Calculations on a (001) film of TiSi2 (about 9 Å thick, with Hf for the outermost Ti) with DFT (LDA) yield a density of electronic states g(E) within roughly 0.2 eV on either side of the Fermi level of 0.569 states/eV per atom.

With DFT (LDA), we obtain for a (0001) film of Ag (about 14 Å thick) a density of electronic states g(E) within roughly 0.2 eV on either side of the Fermi level of 0.306 states/eV per atom.